Computed values

At the r²SCAN+rVV10 level, PtTlPb (112) (P4/nmm, no. 129) shows a surface energy σ of 0.76 J/m². According to r2SCAN meta-GGA, Hf8In4N5 (0001) (P-3m1, no. 164) has a surface energy σ of 0.94 J/m². At the r²SCAN+rVV10 level, Sr8Zn4Ta3SbO20F4 (010) (P1, no. 1) shows a surface energy σ of 1.25 J/m². At the r2SCAN meta-GGA level, AcRu2Ge2 (111) (Fddd, no. 70) shows a surface energy σ of 1.23 J/m². According to r²SCAN+rVV10, CaMgSnS4 (100) (P4_122, no. 91) has a surface energy σ of 0.63 J/m². According to r2SCAN meta-GGA, CaCu2ZrO4 (010) (P2/c, no. 13) has a surface energy σ of 0.76 J/m². At the r2SCAN meta-GGA level, ThW6S8 (01-12) (R-3, no. 148) shows a surface energy σ of 0.92 J/m². At the r2SCAN meta-GGA level, La6PtGa2 (21-30) (P-62m, no. 189) shows a surface energy σ of 0.87 J/m².